Computed values

When C on As's site in cubic BAs [F-43m] (charge -1, no free-carrier scattering, 1e20 defects/cm³) is calculated with PBEsol (partly with r2SCAN force constants) + T-matrix and Boltzmann transport (remark: the same calculation in r2SCAN missed its lab check on dopants that give free carriers; from a small supercell, whose images affect the defect strongly), the 300 K lattice thermal conductivity with phonon MFPs boundary-limited to 20 nm is 19.1 W/m-K, the 300 K lattice thermal conductivity with phonon MFPs boundary-limited to 100 nm is 54.6 W/m-K and the 300 K lattice thermal conductivity with phonon MFPs boundary-limited to 1000 nm is 126 W/m-K. We ran CCSD(T)//ωB97X-D3(BJ) on the appearance of Cl⁺ from gaseous GaCl3(CO) under electron impact (co-products: GaCl2(CO) + 2 e⁻) (remark: not checked against measurements) and found that its thermochemical threshold at 0 K is 17.22 eV. When CH3NCH on Co/Si-terminated CoSi(100) is calculated with rev-vdW-DF2, the Bader net charge Q_ads is -0.62 e, the work-function difference between the surface with and without the adsorbate, one adsorbate per 1.17 nm² is -0.63 eV and the ω_max of the adsorbate (harmonic) is 3016 cm-1. When GaN (space group P63mc) doped with 1.2×10²¹ cm⁻³ Si (2.78% of the Ga sublattice) (periodic dopants in the neutral charge state, lattice vectors of the r2SCAN-relaxed undoped host, spin-orbit effects omitted) is calculated with DFT (r2SCAN) (remark: the same calculation in HSE06 missed its lab check), the cc component of the optical mass tensor for undoped host bands rigidly filled to the same electron density is 0.429 m0 and the optical effective mass perpendicular to the c axis (undoped host, rigid bands, same electron concentration) is 0.482 m0. When a Si dangling bond (backed by three Si) with added OH near the interface of HfO2 on Si(001) (interface 1 (HfO2 on the upper Si(001) face), 0.6 Å into the Si) is calculated with hybrid DFT (HSE06) (remark: one site in one model; a nearby site is lower; a lower state of another sort isn't counted; the site was built around H, so may be tight; a lower structure may be missing; not checked against measurements), the binding energy (positive if bound) relative to a free OH radical (Fermi level at the VBM of Si) is 4.22 eV. We ran optB88-vdW//rev-vdW-DF2 on a (110)-oriented surface of AlMo3 [Pm-3n] (outer planes as cut: Mo2/Mo2/Mo2/Al2 at depths of 0.0/0.9/1.8/2.6 Å) (remark: not checked against measurements) and found that its work function is 4.2 eV. When the reaction Si-CH3 + NH3 → Si-NH2 + CH4 of one molecule with one Si-CH3 bond in organosilicate glass (SiCOH) with two methyl groups to three Si (modelled as Si27C18O45H54) (at one 1.83 Å bond picked as typical, with the attacked Si bonded to 3 O and 1 C, and the leaving C to 3 H and 1 Si at angles of 108°, 111° and 113° to the bond) is calculated with r2SCAN+rVV10 (remark: this method missed its lab check on reaction energies; the glass is a bond-switching model), the reaction energy (relative to the gas-phase molecule and pristine glass, by-product in the gas phase, negative if exothermic) is -0.79 eV. When the reaction Si-Si + NH3 → Si-NH2 + H-Si of one molecule with one Si-Si bond in hydrogenated amorphous silicon (a-Si:H) containing 10% hydrogen (H12Si108 supercell) (one scissile bond of 2.49 Å, chosen for a low-energy TS, Si under attack linked to 4 Si, leaving-group Si linked to 4 Si at 82°, 111° and 132° to the scissile bond) is calculated with r2SCAN+rVV10 (remark: this method missed its lab check on reaction energies; a learned potential made the glass; some cells of the glass have a lower form), the Δ_rG at 25 °C and gas partial pressures of 1 bar each is -0.24 eV, the Δ_rG at 400 °C and gas partial pressures of 1 bar each is 0.35 eV and the Δ_rG at 900 °C and gas partial pressures of 1 bar each is 1.07 eV. We ran DFT (r2SCAN) on Cl at the Σ5 (210)[001] symmetric tilt grain boundary in fcc Ir (one solute atom per 0.83 nm²) (remark: only its sign was checked against measurements; the fracture surfaces are metastable) and found that its Rice-Wang ΔW_sep per solute, most favorable free-surface site on either side of the fracture (< 0 embrittling) is -5.25 eV and its work of separation with solute minus that without, per area (solute at the most stable site of either fracture surface) is -1.02 J m⁻². We ran transition-state theory on HSE06-D3(BJ)//r2SCAN+rVV10 on bis(acetylacetonato)dicarbonylruthenium adsorbed on AlN(0001) surface terminated by NH2 on three quarters of the top Al and by NH3 on the remaining quarter (1.00 nm² surface unit cell) (remark: not checked against measurements; crowded by its periodic images; the polar slab has an unscreened field) and found that its Arrhenius activation energy E_a,des for desorption of the intact molecule, T = 250 °C is 0.68 eV, its log10 k_des (k_des in s⁻¹) for desorption of the intact molecule at 150 °C is 11.0 and its log10 k_des (k_des in s⁻¹) for desorption of the intact molecule at 250 °C is 12.6. When the gas-phase reaction Zr(MeCp)(NMe2)3 → Zr(MeCp)(NMe2)2 + NMe2 is calculated with ωB97M(2)//PBE0-D3(BJ) (remark: not checked against measurements), the BDE at 298 K is 353.1 kJ mol⁻¹. We ran r2SCAN+rVV10 on (cyclopentadienyl)tris(dimethylamido)hafnium adsorbed on a full inhibitor layer of 1,2,4-triazole (bound by triazole + OH* → C2H2N3* + H2O; 3.4 per nm²), less one molecule per cell, on a-SiO2 (4.1 OH/nm²) (1.45 nm² surface unit cell) (remark: not checked against measurements; one patch of a glass that a learned potential made; the slab has a lower form) and found that its energy change on adsorption of the intact molecule (negative if bound) is -0.93 eV. When thermal atomic layer deposition of CoSi2 on the silicon-terminated (111) surface of CoSi2 from Co(1,4-diisopropyl-1,4-diazabutadiene)2 followed by Si3H8 (doses: 10 Pa for 2 s then 100 Pa for 10 s, with 5 s purges, iPr-dad: 1,4-diisopropyl-1,4-diazabutadiene) is calculated with a mean-field microkinetic model on optB88-vdW//rev-vdW-DF2 (worse than guessing on published processes) (remark: this model missed its lab check; growth from the precursor alone may be false; the model has no sink for the precursor's carbon, so any that stays limits growth; no growth of CoSi2, with solid Si3N4 favoured; that may be false, as this functional puts deposition too far uphill), the net growth per cycle of cobalt at a deposition temperature of 200 °C is 0.00 atoms/nm², the net growth per cycle of silicon at a deposition temperature of 200 °C is 0.00 atoms/nm², the net growth per cycle of cobalt at a deposition temperature of 300 °C is 0.00 atoms/nm² and the net growth per cycle of silicon at a deposition temperature of 300 °C is 0.00 atoms/nm². We ran PBEsol ΔSCF on r2SCAN+rVV10 geometries on a C atom (bonded to 3 C) of intact adsorbed benzaldehyde on a-HfO2 (6.7 OH/nm²) (at a coverage of 0.84/nm²) (remark: not checked against measurements; one small patch, and a learned potential made the glass) and found that its core-level C 1s binding-energy shift (relative to C bonded to 3 C in gaseous benzaldehyde) is -0.73 eV. We ran HSE06 on r2SCAN+rVV10 geometries on Si-substituted ZrO2 with the tetragonal P42/nmc structure and an Si cation fraction of 3.12% (zero stress, one Zr31SiO64 special quasirandom structure (SQS)) (remark: not checked against measurements) and found that its calculated bandgap (counting any defect levels) is 5.7 eV. We ran PBE0-D3(BJ)//ωB97X-D3(BJ) on the gas-phase ion-pair dissociation e⁻ + RuOF2 → RuOF⁺ + F⁻ + e⁻ (remark: not checked against measurements) and found that its thermochemical threshold at 0 K is 10.13 eV. When N on O's site in amorphous In-Ga-Zn oxide (In:Ga:Zn = 2:3:1) (at an O site originally bonded to Ga at 1.88 Å, Ga at 2.02 Å, Zn at 2.12 Å, In at 2.22 Å) is calculated with HSE06 (relaxed in HSE06) (remark: a learned potential made the glass; not checked against measurements, and a related check on crystals missed; the RPA puts such levels lower in energy; one site in one model), the (+1/-1) transition level below the conduction band is 1.38 eV. When gaseous SnEt4 (name: tetraethyltin) is calculated with ωB97X-D3(BJ), the zero point energy (ZPE) is 7.111 eV. We ran hybrid DFT (HSE06) on N replacing O paired with N replacing O in indium gallium zinc oxide [P2/m] (cation-ordered structure, lowest-energy configuration for each charge state) (remark: the pair may not be bound; not checked against measurements) and found that its ΔE_f (q = -2, E_F = E_VBM) at a hydrostatic volume change ΔV/V_0 = -1.5% is 34 meV, its ΔE_f (q = -2, E_F = E_VBM) at a hydrostatic volume change ΔV/V_0 = +1.5% is -40 meV, its change in defect formation energy at -2% biaxial strain in the (001) plane for charge state -2, with the Fermi level at the VBM is 304 meV, its change in defect formation energy at +2% biaxial strain in the (001) plane for charge state -2, with the Fermi level at the VBM is -316 meV, its change in defect formation energy at -1% strain under uniaxial stress along [100], charge state -2, Fermi level at the VBM is 47 meV and its change in defect formation energy at +1% strain under uniaxial stress along [100], charge state -2, Fermi level at the VBM is -48 meV. When a surface Al atom (bonded to F and 4 O, and to Br of the adsorbate; 1.8 Å below the adsorbate-free surface's top heavy atom) beside intact adsorbed HBr on amorphous Al2O3 with 7.2 F per nm² (coverage 0.90 per nm²) is calculated with r2SCAN ΔSCF on r2SCAN+rVV10 geometries (remark: its lab check passed, but had no case like this; one small patch, and a learned potential made the glass; the surface is metastable, as it has a lower form; its calibration, in a metal, may not carry over; a bond of the surface opens), the Al 2p3/2 binding energy (referenced to the vacuum level of the adsorbate-free surface, calibrated to one measured line) is 81.84 eV. We ran B2GP-PLYP-D3(BJ)//ωB97X-D3(BJ) on gaseous Te(SiMe3)⁺ (triplet, cation of: (trimethylsilyl)tellurium) (remark: the singlet is spin-contaminated, so the true gap is probably about twice this) and found that its S–T gap E_singlet − E_triplet (without ZPVE) is 0.37 eV. When EtOH adsorbed on Ge(100)-(2×1), with one H on each dimer atom (intact molecule, surface coverage 0.78 nm^-2) is calculated with RPBE-D3//r2SCAN+rVV10 (remark: not checked against measurements), the E_ads (negative for stable adsorption) is -0.29 eV. When HCl attack on a GaCl2(H2O)-NH2 cluster representing GaN with Ga–N bond rupture in aqueous medium (with 3 extra waters treated explicitly, 1 mol L⁻¹ preassembled etchant, metal first coordinates the incoming group) is calculated with ωB97M-V/SMD//B3LYP-D4 (remark: this method missed its lab check; the metal has fewer neighbors than in many solids, so may react far more easily than its film; the metal may hold too few waters; ωB97M-V's barriers on metals are below measured ones), the gas-phase electronic term ΔE‡_gas of the Gibbs energy of activation at 25 °C is 47.0 kJ mol⁻¹, the continuum solvation correction ΔΔG_solv to the free-energy barrier at 25 °C is 7.7 kJ mol⁻¹, the zero-point correction to the Gibbs free energy barrier at 25 °C is -6.6 kJ mol⁻¹, the thermal contribution to the activation enthalpy (excluding zero-point energy) at 25 °C is -2.0 kJ mol⁻¹ and the entropic contribution (−TΔS‡) to the Gibbs free energy of activation at 25 °C is 3.5 kJ mol⁻¹. We ran RPBE//rev-vdW-DF2 on the decomposition of surface-bound CH3CH2CO to surface-bound CH3CHCO and hydrogen adatom on Co(0001) and found that its activation energy from the adsorbed reactant is 0.80 eV. When the reaction C6H17N2Si* + H2O → SiMe2(NMe2)2 + OH* at a full inhibitor layer of bis(dimethylamino)dimethylsilane (bound by SiMe2(NMe2)2 → SiC6H17N2* + ½ H2; 2.0 per nm²) on Mo (110), bare (1.54 nm² slab cell, gas phase at 10 Pa) is calculated with transition-state theory on rev-vdW-DF2//r2SCAN+rVV10 (remark: r2SCAN+rVV10 missed its lab check on layers' densities and losses; includes a rearrangement of the surface), the Arrhenius activation energy referenced to the adsorbed state at 250 °C is 0.50 eV and the common logarithm of the forward reaction rate coefficient (per second, from the adsorbed state) at 250 °C is 8.4. When SiHI2* → SiHI* + I* on the Si-terminated C54-TiSi2(111) surface is calculated with RPBE//rev-vdW-DF2 (remark: not checked against measurements), the reaction energy with each species adsorbed separately is -0.28 eV. We ran HSE06-D3(BJ)//r2SCAN+rVV10 on the reaction SiH4(g) → SiH3* + H* (dissociative adsorption) at two bonded surface atoms (bare Si and bare Si) on H/Si(110) surface, H-covered everywhere but the reaction site (surface cell area 1.25 nm²) (remark: not checked against measurements) and found that its adsorption energy prior to reaction, negative for binding is -0.46 eV and its E(product) − E(separated reactants) is -2.44 eV. We ran PBE0-D3(BJ) on r2SCAN+rVV10 geometries on one HF molecule in amorphous Si36O75H6 cell representing SiO2 with one OH per six silicon atoms (closest guest–host pair H···O at 1.73 Å, in one cell's bottleneck, bounded by a ring of 9 Si plus 9 O and centred 2.17 Å from the nearest atom of the glass without the guest) (remark: not checked against measurements; the glass is a bond-switching model) and found that its activation energy for permeation, from the gas phase to the top of the easiest path through the glass is -0.05 eV and its migration barrier from the lowest-energy site to the highest saddle point on the most favorable path through the glass is 0.56 eV. When the reaction Ru(PF2)2(PF3)2* → Ru(PF2)2(PF3)* + PF3* on Ru(0001) is calculated with harmonic transition-state theory on rev-vdW-DF2 (remark: this method missed its lab check on barriers), the log10 of the forward rate constant in s⁻¹ at 200 °C is 5.7, the log10 of the forward rate constant in s⁻¹ at 300 °C is 6.9 and the log10 of the forward rate constant in s⁻¹ at 400 °C is 7.7. When the gas-phase dissociative ionization e⁻ + GaF3(OMe2) → GaF2(OMe2) + F⁺ + 2 e⁻ is calculated with r2SCAN-D4//ωB97X-D3(BJ) (remark: not checked against measurements), the thermochemical threshold at 0 K is 23.02 eV. When Cl substituting for Si at the (112)[1-10] symmetric tilt grain boundary in C11b MoSi2 (4.89 solute atoms per nm²) is calculated with PBEsol + Landauer transport (remark: the same calculation in r2SCAN missed its lab check on pure metals' clean boundaries; may not be converged; sensitive to the cell, as the crystal has few channels), the impurity-induced excess boundary resistance (resistance × area) is 4.6 fΩ m², the areal resistance is 18.3 fΩ m², the average electron reflection coefficient is 72.6 % and the Landauer conductance per unit area is 0.03961 ×10¹⁵ S/m². When Mn replacing Si in beta-trisilicon tetranitride [P63/m] (charge -1, spin 2, about Cs symmetry, nucleus: Si with 4 N at 1.67 to 1.75 Å, 3.08 Å from the atom with the most spin, mean of 4 alike) is calculated with hybrid DFT (HSE06) (remark: the isotropic part lacks core polarization), the smallest-magnitude principal value of the ²⁹Si hyperfine tensor is -3.50 MHz, the intermediate-magnitude principal value of the ²⁹Si hyperfine tensor is -4.05 MHz and the ²⁹Si HF tensor principal value A_ii (largest in magnitude) is -5.47 MHz.